Calculated properties

| Crystal | Symmetry | Case | Method | Remark | Energy of the first plasmon for the polarisation of highest conductivity or averaged over polarisations [eV] |
|---|---|---|---|---|---|
| zirconium silicon sulfide | P4/nmm, tetragonal | wavelength: 633, thickness: 10 | r2SCAN+rVV10, for the best-conducting or the mean polarisation | above a zero of ε1 at 1.09 eV that is too damped to count | 19.73 |